formula; system; theory; remark; ΔE_onset (O K-edge XAS, relative to the same atom without the defect) [eV]; ΔE_centroid (O K-edge XAS, relative to the same atom without the defect) [eV]
amorphous InGaZnO4 with a low mass density of 5.24 g cm⁻³; "O atom (neighbours Zn at 2.07 Å (which has 4 O), Zn at 2.07 Å (4 O), In at 2.09 Å (4 O), In at 2.21 Å (5 O); 2.73 Å from the defect) at an O vacancy (charge +2; the missing O was bonded to 2 In, 1 Ga and 1 Zn; nearest metals Zn at 1.9 Å, Ga at 2.0 Å, In at 2.3 Å, In at 3.1 Å and In at 3.6 Å)"; LAK with a full core hole on r2SCAN geometries; "such values missed their lab check; a learned potential made the glass; includes a lasting rearrangement of the glass"; 0.52; -0.02
amorphous ternary oxide containing indium and zinc in a mole ratio of 1 to 1; "O atom (neighbours In at 2.14 Å (which has 5 O), In at 2.15 Å (4 O), In at 2.16 Å (4 O); 1.53 Å from the defect) at an O vacancy (charge +2; the missing O was bonded to 4 In; nearest metals In at 1.7 Å, In at 2.5 Å, In at 2.7 Å, In at 2.7 Å and Zn at 3.5 Å)"; LAK with a full core hole on r2SCAN geometries; "such values missed their lab check; a learned potential made the glass; the structure isn't a minimum in HSE06"; 0.02; -0.11